1. Pd<sub>6</sub>FeMn (Fm-3m, #225), under biaxial strain of -1.5% in the (001) plane: GGA-PBEsol atomic volume 14.0 A^3/atom
2. AlI<sub>3</sub>O<sub>9</sub> (P6<sub>3</sub>, #173): PET-OMat-S (machine-learned potential) atomic volume 14.8 A^3/atom
3. SnGe2SiO8 (Cmm2): r²SCAN average electron effective mass 0.28 mₑ
4. ScAlO<sub>3</sub> (Pm-3m, #221): PET-OMat-S (machine-learned potential) softest optical mode frequency at q = 0 (negative if unstable) -257.8 1/cm
5. InGaN2 (Cm), -1.6% uniaxial strain along [100]: PET-OMat-S (machine-learned potential) atomic volume 13.7 A^3/atom
6. ZrCu (Pm-3m, #221), -1.6% axial strain in the [110] direction: EAM (force field) E(ε) − E(0) 2.327 meV atom⁻¹, stress along the uniaxial loading direction (positive for tension) -2.823 GPa
7. RuTiSr<sub>2</sub>O<sub>6</sub> (P4/mmm, #123): SevenNet-l3i5 (machine-learned potential) atomic volume 12.4 A^3/atom
8. W<sub>2</sub>SSe<sub>3</sub> (P3m1, #156): optB86b-vdW atomic volume 19.9 A^3/atom